Calculated properties

| crystal | symmetry | case | theory | remark | result |
|---|---|---|---|---|---|
| monoclinic MgIn₂Se₂Te₂ | C2 | - | LDA | doubtful | hole mass (harmonic mean over directions) 0.250 m_e |
| trigonal RbLiHfF₆ | P312 | - | PBEsol | - | formation energy -3.5 eV/atom |
| trigonal CdZn₅S₅Se | P3m1 | - | PBEsol | - | electron effective mass 0.15 m_e |
| orthorhombic NbTiSe₄ | Cmmm | - | PBEsol | - | volume 22 Å³/atom |
| Pb3SnSe2Te2 | P4/mmm | +1.5% uniaxial strain along [110] | PBEsol | - | energy relative to the unstrained cell 2.656 meV/atom; uniaxial stress, positive in tension 1.830 GPa |
| orthorhombic V₂SSe₃ | Pmm2 | - | r2SCAN+D3(BJ) | - | magnetic moment 0.3 μB/atom |
| monoclinic ScInC₃N₆ | Cm | - | PBEsol | - | onset of strong absorption (10 per μm) 2.588 eV; reflectance at 589 nm 23.44 %; refractive index at 589 nm 2.849; extinction coefficient at 589 nm 0.266; refractive index at 193 nm 2.023; extinction coefficient at 193 nm 1.327 |
| rhombohedral NaLiGeTeO₆ | R3 | +2% biaxial strain in the (0001) plane | evGW0@r2SCAN | - | theoretical band gap 6.1 eV |